DFT results

Q: What does r²SCAN+rVV10+SOC give for the (11-20) surface of In4GaAs3Sb2 (R3m) (6.6 Å film) (remark: doubtful: it includes the strain energy of another functional's geometry)?
A: The surface energy per unit area is 0.60 J/m^2.

Task: estimate the PBEsol+D3(BJ) result for phosphorus-site arsenic in BaSiP₂O₈ (No. 12) (1 in 8) (remark: doubtful: it includes the strain energy of another functional's geometry).
Answer: energy of substitution 4.37 eV